DFT results

Q: What does HSE give for Hg$_2$MgS$_2$Se$_4$Zn$_3$ in Cm, No. 8?
A: The mean distance from S to its 4 nearest neighbours is 2.473 Å.

Task: estimate the HSE result for IrSSn in P2$_1$/c, No. 14.
Answer: mean distance from S to its 4 nearest neighbours 2.421 Å

Task: estimate the HSE result for RuPS in P21/c.
Answer: mean distance from S to its 4 nearest neighbours 2.279 Å

Q: What does r²SCAN give for Cu$_4$Ge$_2$S$_3$Se$_3$ in Pmm2, No. 25 (1:1 superlattice)?
A: The mean distance from S to its 4 nearest neighbours is 2.286 Å.